Computed values

formula, space group, system, theory, remark, result
NaSbS2, C2/m, -, r²SCAN, doubtful, hole mass (harmonic mean over directions) 1.068 m_e
Nb1 Ni1 P1 Zr1, "P2_1/m, No. 11", "neutral zirconium-site vacancy, pure-element reservoirs, 32-atom supercell", r²SCAN, -, defect formation energy 4.17 eV